Calculated properties

At the r²SCAN+D4 level, WOF₄ [P-1, #2] shows a mass density of 5.27 g/cc and an energy above the convex hull of competing phases of 41 meV/atom. As measured, WOF4 (monoclinic, C2/m) has a density of 5.07 g/cm³ (298 K).